crystal; symmetry; theory; remark; formation energy referenced to the I4/m phases of CaPb4S5 and CaPb4Se5 [meV/atom]
Pb4CaSe4S; I4/m; HSE06; doubtful: it includes the strain energy of another functional's geometry; 3.106